KSrI2Br (space group Cmcm) / r2SCAN+rVV10 shifted to the HSE06 gap / refractive index at 589 nm (along a) 1.87 / refractive index at 589 nm (along b) 1.86 / refractive index at 589 nm (along c) 1.83
Sr2CuPdO4 (space group P4/mmm) / DFT (r2SCAN) / formation energy -1.88 eV per atom
As$_4$CaLa$_3$ (space group Pm-3m, #221) / r2SCAN+rVV10 / mean Bader basin volume (Ca) 14.6 Å³ / mean Bader basin volume (La) 22.9 Å³ / mean Bader basin volume (As) 36.9 Å³
Hf$_2$PRh$_5$ (space group Pbam, #55) / hybrid DFT (HSE06) / computed band gap 0.00 eV
V(BF4)F (space group C2/c) / r2SCAN+U / field gradient Vzz (V) -7.93 ×10²¹ V/m² / field gradient's asymmetry (V) 0.05 / quadrupole coupling size (V) 9.97 MHz / highest NQR line (V) 2.14 MHz / field gradient Vzz (B) 0.049 ×10²¹ V/m² / field gradient's asymmetry (B) 0.31
C10H12N2O (space group P-1) / r2SCAN+rVV10 / electrons per atom (filled shells, N 2p) 3.5 / band centre from the valence band top (filled shells, N 2p) -5.24 eV
BaGeTeO6 (space group P-6c2) / DFT (r2SCAN) / bulk over shear modulus 2.22 / longitudinal sound speed 5.57 km/s / transverse sound speed 2.95 km/s / mean sound speed 3.30 km/s / Debye temperature 401 K / minimum lattice thermal conductivity 1.1 W/(m K)
CaNiO$_3$ (space group I4/mcm, #140) / r2SCAN+U / electrons per atom (filled shells, Ni 3d) 8.0 / band centre from the Fermi level (filled shells, Ni 3d) -3.78 eV / electrons per atom (filled shells, O 2p) 5.0 / band centre from the Fermi level (filled shells, O 2p) -2.55 eV
BaLa4Cr4TiO15 (space group Cmmm) / r2SCAN+U / nearest neighbours (Cr–O) 1.94 Å / nearest neighbours (Ti–O) 1.95 Å / nearest neighbours (La–O) 2.61 Å / nearest neighbours (Ba–O) 2.77 Å
CaPd$_2$Sb$_2$ (space group P4/nmm, #129) / DFT (r2SCAN) / resistivity times mean free path along worst axis 24.3 ×10⁻¹⁶ Ω m²
CuMo$_3$Ti$_4$ (space group Pmmm, #47) / DFT (r2SCAN) / plasma frequency 4.90 eV / rms Fermi velocity 3.84 ×10⁵ m/s / resistivity times mean free path 8.46 ×10⁻¹⁶ Ω m² / lowest plasma frequency 3.54 eV / highest plasma frequency 6.15 eV / resistivity times mean free path along best axis 5.53 ×10⁻¹⁶ Ω m²
IrSiTe (space group P2$_1$/c, #14) / DFT (r2SCAN) / mean Bader basin volume (Ir) 21.6 Å³ / mean Bader basin volume (Si) 12.2 Å³ / mean Bader basin volume (Te) 24.6 Å³
CuPbTm (space group P6$_3$mc, #186) / DFT (r2SCAN) / states at the Fermi level per eV per atom of its element (Tm 5d) 0.22 / states at the Fermi level per eV per atom of its element (Cu 3d) 0.033 / states at the Fermi level per eV per atom of its element (Pb 6s) 0.004 / states at the Fermi level per eV per atom of its element (Pb 6p) 0.074
Cs2NpO2Cl4 (space group I4/mmm) / r2SCAN+rVV10 / site moments (Np) 0.82 μB / site moments (O) -0.04 μB
CaFeAl9 (space group P63/mmc) / DFT (r2SCAN) / absorption of a small sphere in water (400 to 700 nm) 8.8 μm²/μm³ / absorption of a small sphere in water (700 to 1350 nm) 3.3 μm²/μm³
O$_6$PuRb$_3$Tl$_2$ (space group C2/m, #12) / r2SCAN+U / largest spin moment within a sphere 1.24 μB